First-principles data

Within r2SCAN, a Zn atom (bonded to 4 O; 3.53 Å from the defect) at interstitial H (charge -1; as H on metal; nearest metals Ga at 1.5 Å, Ga at 2.6 Å, Zn at 2.9 Å, Zn at 3.0 Å and Ga at 3.1 Å) in amorphous Ga-Zn mixed oxide with a molar Ga-to-Zn ratio of 1:2 (remark: such values missed their lab check; a learned potential made the glass; usually not the lowest form at this charge; includes a lasting rearrangement of the glass) is found to have a quadrupole coupling C_Q of ⁶⁷Zn of 15.5 MHz and a field-gradient asymmetry η of 0.36.